Calculations on AlH(CH<sub>3</sub>)<sub>2</sub>F adsorbed on the Al-terminated RuAl(100) surface with rev-vdW-DF2 yield a shortest bond from adsorbate Al to surface Al of 2.65 Å, a shortest Al-Ru distance (adsorbate Al, surface Ru) of 2.70 Å, a shortest C-Al distance (adsorbate C, surface Al) of 2.45 Å, a shortest F-Al distance (adsorbate F, surface Al) of 1.82 Å, a shortest H-Al distance (adsorbate H, surface Al) of 1.71 Å and a maximum Al-C bond length within the adsorbate of 2.07 Å.
Calculations on Al(N(CH3)2)(Me-amd) adsorbed on Al/Sc-terminated Al3Sc(111) (Me-amd: N,N'-dimethylacetamidinate) with rev-vdW-DF2 yield a shortest bond from adsorbate Al to surface Al of 2.70 Å, a shortest Al-Sc distance (adsorbate Al, surface Sc) of 2.90 Å, a shortest N-Sc distance (adsorbate N, surface Sc) of 2.36 Å, a maximum Al-N bond length within the adsorbate of 1.94 Å, a maximum C-N bond length within the adsorbate of 1.48 Å and a d_Al–C of the adsorbed species of 2.34 Å.